reaction RuO(dmbd)* → RuO* + dmbd* on Ru(10-15), dmbd: 2,3-dimethylbutadiene; optB88-vdW//rev-vdW-DF2 (remark: the same calculation in rev-vdW-DF2 missed its lab check); forward activation barrier from the adsorbed reactant 0.25 eV
the reaction MoHF5* → MoF5* + H* on Mo(110); rev-vdW-DF2 (remark: this method missed its lab check; the barrier may be too low, as DFT didn't follow the whole path); forward activation barrier from the adsorbed reactant 0.57 eV
CNC(CH₂)NC* fragmentation step giving CH₂CNC* + CN* on an Rh(111) slab; rev-vdW-DF2 (remark: this method missed its lab check); forward activation barrier from the adsorbed reactant 1.26 eV
*CH₂CHOH → *CH₂COH + *H over Ir(111); RPBE//rev-vdW-DF2; forward activation barrier from the adsorbed reactant 0.26 eV; TS energy vs. gas-phase reactant -0.18 eV